DFT results

vacuum-separated Hf$_{0.5}$Zr$_{0.5}$O$_{2}$ (100) slab containing 3 cation planes and constructed from the tetragonal structure (space group P42/nmc), indexed on a 3.6 × 3.6 × 5.2 Å cell, Hf and Zr in alternate planes, bare by r²SCAN+rVV10 (remark: not checked against measurements; the film left that phase as it relaxed, and what it became depends on the search) => average metal–oxygen bond distance for O bonded to 2 cations on the side with the lower vacuum level 2.00 Å, average QTAIM atomic charge of O coordinated to 2 cations at the surface with the lower vacuum level -1.24 e, average metal–oxygen bond distance for O bonded to 3 cations on the side with the lower vacuum level 2.12 Å, average QTAIM atomic charge of O coordinated to 3 cations at the surface with the lower vacuum level -1.33 e
amorphous SiO2 with 4.1 OH per nm², reaction O-H* + HfCl4 → O-HfCl3* + HCl at a full inhibitor layer of 2,2,6,6-tetramethyl-3,5-heptanedione (enol) (bound by Hthd + OH* → C11H19O2* + H2O; 1.4 per nm²), 1.45 nm² cell by ωB97M-V//r²SCAN+rVV10 (remark: not checked against measurements; one patch of a glass that a learned potential made; the reference layer relaxed to a lower form; the slab has a lower form) => ΔE$_{rxn}$ (separated reactants → adsorbed products) -0.67 eV, ΔE, separated reactants → separated products -0.87 eV
C (No. 227), in shear on (111) along [1-10], other stresses relaxed by PBEsol => τ$_{true}$(γ = 21%) 89.7 GPa, τ$_{true}$(γ = 24.5%) 97.4 GPa, τ$_{true}$(γ = 28%) 102.1 GPa, τ$_{true}$(γ = 31.5%) 99.7 GPa
surface reaction CNH_ads → NH_ads + C$_{ads}$ over Rh(111) by non-spin-polarized r²SCAN+rVV10//rev-vdW-DF2 (remark: the same calculation in rev-vdW-DF2 missed its lab check; these minima needn't be the lowest) => forward barrier height from the neighbouring reactant-side minimum to the transition state 1.366 eV, reverse barrier height measured from the first local minimum past the saddle point 0.318 eV